We ran ωB97M-V//ωB97X-D3(BJ) on the reaction GeClI2(g) + e⁻ → GeClI⁺(g) + I(g) + 2e⁻ (remark: not checked against measurements) and found that its thermochemical threshold Eth(0 K) is 10.25 eV.